Calculated properties

At the r²SCAN level, the (111) surface of orthorhombic nickel monophosphide (Pbca) (without spin polarization) shows a work function Φ of 5.1 eV.
According to r²SCAN, hexagonal Mg<sub>3</sub>MoB<sub>8</sub> (P6/mmm) has a theoretical density of 3.81 g/cm³, an energy relative to the most stable decomposition products of 33 meV atom⁻¹, an E<sub>coh</sub> per atom of 5.26 eV atom⁻¹ and a density of states at the Fermi level of 0.24 per eV per atom.